Compound & Symmetry & Case & Functional & Result \\
\hline
tetragonal MgPtH & P4/mmm, tetragonal & - & r²SCAN & average volume per atom 12 A^3/atom \\
Pb2TiVO6 & P4mm & - & r²SCAN+U & modulus of rigidity 46 GPa; elastic modulus 113 GPa \\
KSnSb & P63mc & - & DD-RSH-CAM with spin-orbit coupling & calculated DD-RSH-CAM minimum direct gap minus fundamental gap 0.09 eV \\
rhombohedral Ca$_4$DyO$_5$ & R$\bar{3}$m, rhombohedral & - & r²SCAN & lowest plasma energy ħω_p over all polarisations 0.18 eV; second-largest principal plasma energy ħω_p as a fraction of the largest 1; flat-surface solar absorptance 57 %; luminous transmittance in daylight (10 nm film) 86 %; Q$_{LSP}$ (−ε′/ε″) at 633 nm 0.00; optical reflectance for 633 nm light 23 % \\
monoclinic Be$_3$SiO$_5$ & P2$_1$, monoclinic & - & r²SCAN & crystallographic density D$_x$ 3.03 g/cm3; decomposition energy ΔE$_d$ (compound minus competing phases) 72 meV/atom; cohesive energy 6.30 eV per atom \\
cubic Ca$_3$Hg$_3$Sb$_4$ & I$\bar{4}$3d, cubic & - & HSE06 & calculated lowest direct bandgap 0.90 eV \\
rhombohedral Al$_3$MoO$_6$ & R3, rhombohedral & temperature: 300, grain: 20 & Boltzmann equation in PET-OMat, on a structure that the potential relaxed and DFT didn't & mean lattice thermal conductivity κ$_L$ at 300 K (BTE, machine learning potential) 11.85 W/m·K; largest eigenvalue of the κ$_l$ tensor at 300 K (MLIP + BTE) 12.11 W/m·K; lattice thermal conductivity along the least conductive direction at 300 K (BTE, machine-learned potential) 11.34 W/m·K; max-to-min anisotropy ratio of the phonon thermal conductivity at 300 K from BTE calculations with a machine-learned force field 1.07; orientation-averaged phonon thermal conductivity at 300 K excluding phonon-isotope scattering (BTE with MLIP force constants) 12.06 W/m·K; MLIP-BTE average phonon linewidth normalized by frequency at 300 K 1.32 % \\
tetragonal ZrSnO$_4$ & P$\bar{4}$2$_1$m, tetragonal & - & r²SCAN & average volume per atom 13 A^3/atom \\
GeTe4 & I-42d & (332) surface & r²SCAN+rVV10 & specific surface energy 0.3 J/m2 \\
trigonal Sc$_2$NF$_2$ & P$\bar{3}$m1, trigonal & - & r²SCAN & calculated energy band gap 0.0 eV \\
cubic Ba$_2$GdSbO$_6$ & Fm$\bar{3}$m, cubic & - & r²SCAN & average volume per atom 15 A^3/atom \\
Y2Zr3O9 & P-1 & - & r²SCAN & crystallographic density D$_x$ 5.66 g/cm3; decomposition energy ΔE$_d$ (compound minus competing phases) 7 meV/atom; cohesive energy 7.43 eV per atom \\
rhombohedral MgTaN$_2$ & R$\bar{3}$m, rhombohedral & - & r²SCAN, for the best-conducting or the mean polarisation & ħω at interband Im ε = 1 (best-conducting or mean polarization) 2.68 eV; lowest plasmon resonance energy (max-conductivity or avg. polarization) 2.23 eV \\
rhombohedral TlCu$_3$In$_6$GeTeSe$_{12}$ & R3, rhombohedral & - & r²SCAN+rVV10 & bulk modulus 34 GPa \\
Li2Mg4InGa3Al2Te10 & P2 & - & HSE06 & calculated energy band gap 0.7 eV \\
tetragonal Fe$_9$Sn & P4/m, tetragonal & - & r²SCAN & crystallographic density D$_x$ 8.16 g/cm3; decomposition energy ΔE$_d$ (compound minus competing phases) 49 meV/atom; cohesive energy 4.48 eV per atom; electronic DOS g(E$_F$) 0.55 per eV per atom \\